formula; case; method; remark; result
GeCl2 adsorbed on α-cristobalite SiO2(101) with 4.9 single silanols per nm²; coverage 0.61 per nm², intact; r2SCAN+rVV10; -; "Bader net charge on the adsorbed molecule or its fragments -0.03 e; VL shift upon adsorption 0.11 eV"
non-crystalline InGaZnO4 formed by cooling at 270 kelvin per picosecond; "O atom (neighbours Ga at 1.89 Å (which has 5 O), Zn at 2.20 Å (4 O), In at 2.20 Å (6 O), In at 2.21 Å (5 O), Zn at 2.47 Å (4 O); 2.78 Å from the defect) at an O vacancy holding one H (charge +1; as H on metal; the missing O was bonded to 2 In and 2 Zn; nearest metals Zn at 1.7 Å, Zn at 2.0 Å, In at 2.1 Å, In at 3.0 Å and In at 3.5 Å)"; LAK ΔSCF on r2SCAN geometries; "not checked against measurements; a learned potential made the glass; without the cell's charged background, about 0.2 eV higher per unit of positive charge"; O 1s core-level binding energy shift relative to the O average in the defect-free film 0.28 eV